Within DFT-PBE, a sheet of molybdenum trisulphide (MoS₃) (+1.5% uniaxial strain along a shortest lattice vector) is found to have a cell parameter a of 4.497 Å, a ⟨d_NN⟩ of 2.198 Å, a min. S–1NN distance of 2.115 Å and a maximum first-shell bond length around sulfur of 2.863 Å.

AlIn₂ScO₆ (R3) (at 15 GPa) was studied in DFT-HSE06, where its calculated band gap equals 5.03 eV.

Within DFT-r2SCAN, O3-potassium chromium disulfide (spins alternating (0001) planes) is found to have a maximum atom-resolved spin moment of 3.097 μ_B and an E − E(FM start) of 0.01 meV per Cr atom. Experimentally, KCrS2 (R-3m) has an ordered moment of 3.04 μB (for Cr, powder neutron diffraction).

Within DFT-PBE, AlSn₃ (P4/mmm) (remark: doubtful; without LO-TO splitting) is found to have a highest-frequency Γ mode without LO–TO splitting of 173 1/cm.

Zn₂Ca₃SrN₄ (Amm2) was studied in DFT-r2SCAN, where its cell parameter a equals 5.173 Å, its lattice constant b equals 5.181 Å, its unit-cell edge length c equals 12.61 Å, its density equals 3.877 g/cc, its ⟨d_NN⟩ equals 2.070 Å and its min. Sr–1NN distance equals 2.518 Å.

Within WC, Li₄NCl (R3̄m) (-3% biaxial strain in the (0001) plane, other dimensions held) is found to have an effective mass of electrons of 0.41 mₑ.

Within DFT-PBE, Na2SnSe3 (P-1) is found to have a calculated band gap of 1.15 eV.

Within DFT-PBE, Cs2AuInBr6 (Fm-3m) (at 1 GPa) is found to have a cell volume per atom of 33.7 Å³ per atom.

PdHfGe (P4/nmm) was studied in DFT-r2SCAN, where its density equals 10.94 g/cc, its ⟨d_NN⟩ equals 2.637 Å, its cell parameter a equals 4.036 Å, its unit-cell edge length c equals 6.664 Å and its average of the 12 shortest interatomic distances from the Hf site equals 2.877 Å.

Within DFT-PBE, RbDyCoTe3 (Cmcm) is found to have a cell parameter a of 4.310 Å, a lattice constant b of 16.68 Å and a unit-cell edge length c of 11.55 Å.

PtPdNi2Ge4 (Pm) was studied in DFT-PBE, where its cell volume per atom equals 15.3 Å³ per atom.

Mo2S3Te (Imm2) (-0.8% uniaxial strain along [100]) was studied in PET-MAD-S 1.6+D3(BJ) (machine-learned potential), where its energy relative to the unstrained structure equals 0.672 meV atom⁻¹ and its stress along the uniaxial loading direction (positive for tension) equals -1.363 GPa.

ordered Sn₀.₅Ge₀.₅Te (Fd3̄m) was studied in HSE06@PBE, where its calculated band gap equals 0.47 eV.

Within r2SCAN+rVV10, ordered AlSe₀.₇₅S₀.₂₅ (P3m1) is found to have an effective mass of electrons of 0.49 mₑ.

Within r2SCAN+D4, arsenic(III) selenide (As₂Se₃) (C2/m) (on the lattice of As2Te3) is found to have a calculated lowest direct band-gap energy E_dir of 0.530 eV. When unstrained As2Se3 (phase not stated) is measured, the smallest direct gap is 2.2 eV (single crystal, optical absorption and photoconduction).

Within DFT-r2SCAN, BiCa₃Cl₃ (Pm3̄m) is found to have a hole effective mass (harmonic mean over directions) of 0.374 mₑ.